First-principles data

Ru(0001), with a full layer of H in fcc hollows, surface Ru atom (bonded to 2 H and 9 Ru; 0.1 Å below the adsorbate-free surface's top heavy atom) beside intact adsorbed NH2, coverage 0.99 per nm² by RPBE ΔSCF on r2SCAN+rVV10 geometries (remark: at best metastable, as a reacted form is lower; a bond of the surface opens) → Ru 3d5/2 binding energy (referenced to the Fermi level, calibrated to one measured line) 279.68 eV, Ru 3d5/2 BE shift from the substrate signal -0.32 eV